Computed values

We ran ωB97M(2)//PBE0-D3(BJ) on the gas-phase reaction BH2Et → BH + C2H6 (remark: not checked against measurements) and found that its reaction enthalpy ΔH_r at T = 298 K is 355.8 kJ mol⁻¹.
When the first intermediate in the aqueous cleavage of the Si-O bond of Si(OH)3-OSiH3 (a cluster model of SiO2) by water (helped by H3PO4) (3 further explicit waters, etchant at 1 mol/L, associative path; at this point: adduct) is calculated with ωB97M-V/SMD//B3LYP-D4, the Si–O(leaving group) Wiberg bond index is 0.59, the q_IAO(central Si) is 1.88 e and the leaving-oxygen IAO charge is -1.01 e.
When the gas-phase dissociation ScCl3(NH3)⁺ → ScCl3⁺ + NH3 is calculated with ωB97M-V//ωB97X-D3(BJ) (remark: not checked against measurements), the dissociation energy D_0 is 2.29 eV.
When the reaction Ru(C6H6)(chd·H)* + H2 → RuH(C6H6)* + chd·H2 on methylated amorphous SiO2 (a model of SiOCH), with 2.8 Si-CH3 and 1.4 OH per nm², carrying the product of O-H* + Ru(C6H6)(chd) → O-Ru(C6H6)(chd·H)* (1.45 nm² cell, gas at 10 Pa) is calculated with transition-state theory on rev-vdW-DF2//r2SCAN+rVV10 (remark: not checked against measurements; a lower path may exist; an unconfirmed saddle; one patch of a glass that a learned potential made; the saddle may be that of another motion; the slab may have a lower form; with estimated vibrations), the lg(k/s⁻¹) for the reaction starting from the adsorbed state, 250 °C is -1.1.
When the surface reaction cyclo[CCH(O)CH2CH2CCHCH2CH2](ads) → cyclo[CCH(O)CH2CH2CCHCH2CH](ads) + H(ads) on Ir(111) is calculated with optB88-vdW//rev-vdW-DF2 (remark: the same calculation in rev-vdW-DF2 missed its lab check), the activation energy from the adsorbed reactant is 0.24 eV.
When the gas-phase dissociative ionization e⁻ + In(dmp) → In + dmp⁺ (rearranged) + 2 e⁻ (dmp: 3-dimethylaminopropyl) is calculated with PBE0-D3(BJ)//ωB97X-D3(BJ) (remark: not checked against measurements), the 0 K thermochemical limit for the reaction is 7.42 eV.
When a Ti atom (bonded to 2 O at 1.88 to 2.03 Å and 5 N at 2.11 to 2.56 Å; bonded to the added O; 0.4 Å outside the electrode's outer plane) at interstitial O (1.7 Å into the monoclinic HfO2(010) from the electrode's outer plane) in a stack of TiN(001)/m-HfO2(010)/TiN(001) stack with 3.7 extra O atoms per nm² is calculated with PBEsol ΔSCF on r2SCAN geometries (remark: atoms' shifts narrowly missed their lab check; one small model of the interface; includes a wider rearrangement of the stack), the Ti 2p core-level shift (CLS) referenced to the same atom in the defect-free cell is 0.34 eV, the contribution of initial-state effects to the titanium 2p XPS shift compared with the same atom without the defect is 0.35 eV and the final-state relaxation contribution to the Ti 2p BE shift vs. the same atom with no defect is -0.01 eV.
We ran r2SCAN meta-GGA on an O atom (bonded to 3 In at 2.06 to 2.10 Å) in a-In–Ga–Zn–O with cation ratio In:Ga:Zn = 5:1:3 (no defects, quench #4) (remark: such values missed their lab check; a learned potential made the glass) and found that its nuclear quadrupole coupling constant C_Q of ¹⁷O is 4.86 MHz and its EFG asymmetry parameter η is 0.48.
We ran DLPNO-CCSD(T)/CBS//B3LYP-D4 plus ωB97M-V/SMD solvation on the reaction HF + SiH(OH)(SiH3)2 → SiHF(OH)(SiH3) + SiH4 in aqueous solution (non-ionized species at 1 mol·L⁻¹ in pure water, solvent not modeled explicitly) (remark: checked against only a few measurements; the continuum hydrates HF too weakly) and found that its free energy of reaction ΔG_r (T = 25 °C) is -138.5 kJ mol⁻¹.
When an ordered monolayer of the thiol C6H5F9S (R-SH → RS* + ½ H2, R = 1H,1H,2H,2H-perfluorohexyl) on clean Cu(111) single-crystal surface (3.64 × 10¹⁴ molecules/cm², 2 per cell) is calculated with rev-vdW-DF2 (remark: not checked against measurements; without the metal adatoms that real thiolates bind), the monolayer formation energy per molecule from the uncoated substrate and the vapor (negative values favorable) is -1.53 eV and the reaction energy per unit area relative to the uncoated surface and gas-phase molecules (negative = favorable) is -5.6 eV/nm².
We ran DFT (PBEsol) on interstitial Ge in diamond cubic Si (Fd-3m) (in the lowest form on its migration path) (remark: a rival form or path lies close; the same calculation in r2SCAN missed its lab check) and found that its lowest principal value of the force dipole tensor at defect charge q = 0 (positive when it dilates the crystal) is 4.2 eV, its second-largest principal component of the elastic dipole tensor for charge state 0 (positive if the defect expands the lattice) is 5.7 eV and its largest principal value of the elastic dipole tensor in charge state 0 (positive for lattice expansion) is 13.4 eV.
When an isolated neutral Li–Ir atom pair (unrestricted formalism, lowest electronic state obtained) is calculated with scalar-relativistic r2SCAN, the net unpaired electron count at an internuclear distance of 0.125 Å is 0.00, the net unpaired electron count at an internuclear distance of 0.15 Å is 0.00, the net unpaired electron count at an internuclear distance of 0.2 Å is 0.00, the net unpaired electron count at an internuclear distance of 0.25 Å is 0.00, the net unpaired electron count at an internuclear distance of 0.3 Å is 0.00 and the net unpaired electron count at an internuclear distance of 0.35 Å is 0.00.
When aqueous [Sn(HO2)(OH)3(H2O)2] (octahedral, singlet, ligand bound by 1 O, protonated at O; ligand, in any protonation state: peroxide) is calculated with B3LYP-D4/C-PCM with 12 explicit outer waters, the average distance between Sn and the ligand's coordinating O is 2.088 Å, the mean bond length ⟨Sn–OH⟩ is 2.041 Å, the mean bond length ⟨Sn–O_w⟩ is 2.210 Å, the total number of HBs donated to the outer solvating waters is 5 and the number of hydrogen bonds donated to the solute by outer-shell water molecules is 6.
When an O atom (bonded to 2 In and 1 Zn; 3.54 Å from the defect) at an O vacancy (charge 0; the missing O was bonded to 1 Ga and 3 Zn; nearest metals Zn at 1.7 Å, Ga at 1.8 Å, Zn at 2.2 Å, Zn at 3.3 Å and Zn at 3.5 Å) in low-density amorphous structure of InGaZnO4 at 5.53 grams per cubic centimetre is calculated with r2SCAN meta-GGA (remark: not checked against measurements; a learned potential made the glass; with the core hole its sign may differ), the O 1s binding energy shift without final-state effects, relative to the O average in the defect-free film is -0.39 eV and the ΔE_B(O 1s, initial state) with respect to the same site in the defect-free cell is -0.11 eV.
We ran r2SCAN-D4//ωB97X-D3(BJ) on the gas-phase dissociation AlOCl2 → AlCl2 + O (remark: not checked against measurements) and found that its BDE at 0 K is 4.59 eV.
We ran rev-vdW-DF2 on Al(CH3)3Cl(ads) → Al(CH3)3(ads) + Cl(ads) on the Rh(211) surface (remark: this method missed its lab check; a pose with a barely broken bond is lower; the saddle is mainly another motion than the bond's breaking; further bonds break past the saddle) and found that its activation energy from the adsorbed reactant is 0.19 eV.
We ran rev-vdW-DF2//r2SCAN+rVV10 on the reaction [C4H7O]* + HfI4 → I* + [C4H7O]HfI3* at a full inhibitor layer of butanal (bound by butanal → C4H7O* + ½ H2; 3.8 per nm²) on bare Ru(0001) (1.57 nm² cell) (remark: not checked against measurements; from a constrained structure, not a true saddle; the top may be a constrained point on the way into the layer) and found that its saddle-point energy relative to the isolated reactants is -0.15 eV.
We ran ωB97M-V without VV10//ωB97X-D3(BJ) on gaseous AsMe3 (name: trimethylarsine) and found that its dipole moment μ is 0.86 D.
When t-HfO2:La (P42/nmc) with 6.25% La on the cation sublattice and 1.56% charge-compensating V_O on the O sublattice (zero external stress, random alloy modelled by one Hf30La2O63 SQS) is calculated with HSE06 on r2SCAN+rVV10 geometries (remark: not checked against measurements; the tetragonal cell is distorted, and is tetragonal only on average), the ΔE_HOMO relative to the polar Pca2_1 phase, aligned at the anions is -0.04 eV and the conduction band edge relative to that of the polar Pca21 phase, with levels aligned at the anions is 0.75 eV.
We ran LAK + Landauer transport on O interstitial at the asymmetric Σ75 (3 -4 0)/(2 -11 10) grain boundary in bcc Mo (52.2°) (position 73 in the MLIP stability order of 142 sites (most stable = 1), coverage of 0.67 solute atoms per nm²) (remark: the same calculation in r2SCAN missed its lab check on pure metals' clean boundaries) and found that its Δγ_GB (specific resistance change from the clean GB) is 0.055 fΩ m², its area-normalized resistance is 1.05 fΩ m², its mean reflection coefficient for electrons arriving from the (3 -4 0) grain is 54.9 %, its mean reflection coefficient for electrons arriving from the (2 -11 10) grain is 54.1 % and its Landauer conductance per unit area is 0.5170 ×10¹⁵ S/m².
We ran PBE0-D3(BJ)//ωB97X-D3(BJ) on the gas-phase dissociative ionization e⁻ + GaH2(OtBu) → GaH(OtBu)⁺ + H + 2 e⁻ (remark: not checked against measurements) and found that its 0 K thermochemical limit for the reaction is 9.89 eV.
We ran HSE06 on r2SCAN geometries on an O atom (bonded to 1 Ga and 2 Zn; 2.65 Å from the defect) at an O vacancy holding one H (charge -1; as H on metal; the missing O was bonded to 1 In and 3 Ga; nearest metals Ga at 1.8 Å, Ga at 2.2 Å, In at 2.2 Å, Ga at 2.4 Å and Ga at 3.0 Å) in amorphous In-Ga-Zn oxide (In:Ga:Zn = 1:3:2) (remark: such values missed their lab check; a learned potential made the glass; metals trap two of the electrons, and in HSE06 such forms are almost never as stable as charge +1; includes a lasting rearrangement of the glass) and found that its nuclear quadrupole coupling constant C_Q of ¹⁷O is -3.22 MHz.
We ran HSE06 (partly with r2SCAN force constants) + T-matrix and Boltzmann transport on In on Si's site in β-Si3N4 (P63/m) (charge -1, no free-carrier scattering, 1e20 defects/cm³, averaged over directions) (remark: the same calculation in r2SCAN missed its lab check on dopants that give free carriers; the defect's scattering is probably a little low; may not be converged in the phonon mesh; this method makes the pure crystal's conductivity far too high; a defect's relative effect may be much too large) and found that its phonon thermal conductivity degradation (T = 300 K) is 69 %.
We ran ωB97M-V//ωB97X-D3(BJ) on gaseous TiCl3(NH3)⁻ (triplet, anion of: amminetrichlorotitanium) (remark: the singlet is spin-contaminated, so the true gap is probably about twice this) and found that its E(singlet) − E(triplet) is 0.41 eV.
We ran r2SCAN+rVV10 on Er-doped antipolar orthorhombic Pbca HfO2 with 18.8% Er on the cation sites and 4.69% charge-compensating O vacancies on the O sites (zero external stress, random alloy modelled by one Hf26Er6O61 SQS) (remark: a more distorted form of the stress-free antipolar phase is lower) and found that its CN_eff(Er) is 6.6, its mean Er bond length is 2.273 Å, its CN_eff(Hf) is 6.5, its mean Hf bond length is 2.123 Å, its CN_eff(O) is 3.4 and its mean O bond length is 2.142 Å.
When dissociation of adsorbed MoF4 into MoF3* and F* on Si-terminated Mo3Si(110) is calculated with harmonic transition-state theory on r2SCAN+rVV10//rev-vdW-DF2 (remark: the same calculation in rev-vdW-DF2 missed its lab check on barriers; a bond is so stretched that an adsorbate may be little more than its pieces), the lg(k_fwd/s⁻¹) at 200 °C is 11.1, the lg(k_fwd/s⁻¹) at 300 °C is 11.3 and the lg(k_fwd/s⁻¹) at 400 °C is 11.5.
We ran DFT (PBEsol) on Co migration by the vacancy mechanism in Nb (Im-3m) (path: the lowest for long-range travel, on Nb's site, paired with a vacancy of Nb) (remark: this method makes the host too soft in shear; an unconfirmed saddle; this method missed its lab check) and found that its migration energy E_m at ΔV/V_0 = -1.5% (hydrostatic) is 1.566 eV, its migration energy E_m at ΔV/V_0 = +1.5% (hydrostatic) is 1.482 eV, its minimum hopping barrier among orientations at ε_biaxial = -2% in the (110) plane is 1.495 eV, its minimum hopping barrier among orientations at ε_biaxial = +2% in the (110) plane is 1.458 eV, its migration energy at -1% strain under uniaxial stress along [100], most favorable orientation is 1.534 eV and its migration energy at +1% strain under uniaxial stress along [100], most favorable orientation is 1.525 eV.
We ran r2SCAN+rVV10 on the reaction HfH2* + 2 F* → Hf vacancy + HfH2F2(g) at a top Hf atom (originally bonded to 6 F) on (100) facet of HfF4 (A = 1.52 nm² per surface cell) (remark: not checked against measurements) and found that its E_des(etch product) is 3.60 eV.
When interstitial B in Co (Fm-3m) (ferromagnetic, most stable site, B next to 6 Co) is calculated with RPBE, the partial charge on boron from Bader analysis is -0.30 e, the B Bader volume is 6.8 Å3, the magnetic moment on the B atom is 0.13 Bohr magnetons and the total magnetic moment change ΔM with respect to the pristine host is -2.6 Bohr magnetons.
We ran r2SCAN+rVV10 on the etch step *Ti + *OH + HCl(g) → *Ti-Cl + H2O(g) (HCl turning OH into H2O; once the site has reacted with 1 HCl) on bare anatase TiO2(101) (1.16 nm² cell) and found that its Bader charge of the reacting O atom at the transition state is -1.25 e, its Bader charge of the reacting Cl atom at the transition state is -0.49 e and its Bader charge of the reacting H atom at the transition state is 0.48 e.
We ran optB88-vdW//rev-vdW-DF2 on the reaction Al(CH3)BrCl* → Al(CH3)Cl* + Br* on Al-terminated Al3Ta(110) (remark: the same calculation in rev-vdW-DF2 missed its lab check) and found that its activation energy from the adsorbed reactant is 0.41 eV and its transition-state energy referenced to the vapor-phase reactant is -1.62 eV.
We ran r2SCAN+rVV10 on a vacuum-separated HfO2 (111) slab containing 2 cation planes and constructed from the cubic structure (space group Fm-3m) (no adsorbates) (remark: this method missed its lab check) and found that its Δd_1,2/d_bulk (cation layers counted from the surface, average of both surfaces) is -2.8 %.